Calculations on the point defect $\mathrm{v_{Ge}}^{×}$ (site 3 of 3) in Ge$_3$Si$_7$Sn$_2$ [Pm] (24-atom cell) with HSE06 yield a computed HOMO-LUMO energy gap ΔE$_{HL}$ of 0.000 eV. With PBEsol, we obtain for Al substituting for Ga (site 2 of 5) in Ba2CuGa7 [Cmm2] (1 in 21) a substitutional energy of 0.3 eV. Calculations on the point defect $\mathrm{Mg_{Sn}}$ (4-fold site) in GeLa$_2$Pd$_4$Sn$_3$ [C222] (1 in 9) with HSE06 yield a DOS near E$_F$ (about ±0.4 eV) of 0.450 states/eV per atom. With HSE06, we obtain for the point defect $\mathrm{v_{Sn}}^{×}$ in Ag$_2$LaSn$_2$ [I4/mmm] (25-atom cell) a DOS near E$_F$ (about ±0.4 eV) of 0.302 states/eV per atom. With rigid-ion Morse (force field), we obtain for BaO$_6$Sc$_2$Sr$_2$ [I4/mmm] (remark: without LO-TO splitting) a highest phonon wavenumber at q = 0 (without LO–TO splitting) of 752 1/cm. With SevenNet-0 (machine-learned potential), we obtain for CaLaNi$_8$Sr$_2$ [R3m] an arithmetic mean of the Voigt and Reuss shear moduli of 23.85 GPa, an E$_{Hill}$ of 65.68 GPa, an elastic tensor component C$_{11}$ of 126.1 GPa, an elastic tensor component C$_{12}$ of 72.60 GPa, an elastic tensor component C$_{13}$ of 67.68 GPa and an elastic tensor component C$_{33}$ of 133.8 GPa. With vdW-DF3-opt2, we obtain for Nb$_4$STe$_7$ [P3m1] (remark: doubtful: it includes the strain energy of another functional's geometry) a ΔE$_f$ of -0.5 eV atom⁻¹. With r²SCAN, we obtain for the point defect $\mathrm{Fe_{Pd}}$ in PdSrTe$_3$Zr [P2$_1$/m] (1 in 4) (remark: doubtful: the moment doesn't fit the electron count, so bands are partly filled on this k-mesh) a total spin moment m$_s$ of the cell of 2.779 μB and a largest atomic spin magnetic moment of 2.997 μB. With LDA, we obtain for a free-standing 2D crystal of Hf$_2$SSe$_3$ [Pmn2$_1$] (2 layers) a reciprocal of the direction-averaged inverse hole effective mass of 0.175 m₀. With BLYP, we obtain for the point defect $\mathrm{v_{La}}^{×}$ in B$_2$CoLaRu [I$\bar{4}$m2] (25-atom cell, from the pure elements) (remark: doubtful: it includes the strain energy of another functional's geometry) an E$_{form}$ of 2.7 eV. Calculations on O$_5$SSr$_2$ [C2] with r²SCAN yield an average S nearest-neighbor distance of 1.604 Å and an average O nearest-neighbor distance of 1.522 Å. With r²SCAN, we obtain for the point defect $\mathrm{Al_{Fe}}$ in BaFeLa$_2$S$_5$ [I4/mcm] (1 in 4) a total spin moment m$_s$ of the cell of 11 μB and a largest atomic spin magnetic moment of 3.253 μB. With LDA, we obtain for a (110)-oriented surface of Al$_4$NiSc [P2$_1$/m] (11.4 Å film) a work function φ of 4.2 eV. Calculations on Zn4Cd6SeSTe8 [P1] with r²SCAN yield a reciprocal of the direction-averaged inverse hole effective mass of 0.239 m₀. Calculations on a (010)-oriented surface of Al$_5$Ti [C2/m] (8.5 Å film) with v2-sregTM yield a work function φ of 4.0 eV. Calculations on BeCd$_3$Te$_4$ [I$\bar{4}$2m] with PBEsol yield a ΔE$_f$ of -0.4 eV atom⁻¹.